First-principles data

methylated amorphous SiO₂ with 2.8 Si-CH₃/nm² and 1.4 OH/nm² (model of SiOCH), imidazole adsorbed, 1.45 nm² cell, gas at 10 Pa / transition-state theory on rev-vdW-DF2//r2SCAN+rVV10 (remark: not checked against measurements; one patch of a glass that a learned potential made; the slab may have a lower form) / log10 of the fractional coverage of physisorbed or chemisorbed intact molecules in equilibrium with the gas at 250 °C, not counting reactions -4.0